Simulation summary

[RPBE//rev-vdW-DF2] HCOOH* dissociation to HCOO* + H* on O/Mo(110) with 6.2 O atoms/nm², 1.12 nm² cell (remark: the layer rearranges into a higher form than its reference, and a lower one may exist; the barrier may be too high, as the path starts above the reactants' lowest state): activation barrier relative to the adsorbed reactant = 0.22 eV
[rev-vdW-DF2] elementary step H₂* → 2H* on Ru(0001) with an O precoverage of 7.9 × 10¹⁴ atoms/cm², 1.02 nm² cell (remark: this method missed its lab check on clean surfaces' barriers): activation barrier relative to the adsorbed reactant = 0.16 eV, reverse activation energy relative to the separately adsorbed products = 0.24 eV, apparent activation barrier, referenced to the gas-phase reactant = -0.18 eV, TS energy shift, covered minus clean surface, gas-referenced = 0.31 eV